Computed values

formula	symmetry	system	theory	result
Na2CrO2	P-3m1, #164	-	r2SCAN	transparency bandwidth above the lowest plasmon energy 1.02 eV; metric chroma (C*) 48; lightness L* 54; a* (+ red, − green) 28; b* component in CIE L*a*b* color space 40; lowest of the three principal plasma energies 0.31 eV
RbBa2Al5Si3O16	P1, #1	-	HSE06	calculated electronic band gap 6.12 eV
Cs3YBi2	Ibam	-	HSE06	calculated minimum direct band gap 0.86 eV; calculated band-gap energy (incl. SOC) 0.63 eV
Ga3OCl5	P-1, #2	(100) slab	r²SCAN+rVV10	E_surf 0.15 J m-2